According to r2SCAN+rVV10, RuSn₇Mg₈Cu₁₆Te₃₂ (I-42m) has a density of 5.54 g/cm³, an energy above competing phases of 62 meV/atom and a cohesive energy of 3.32 eV/atom.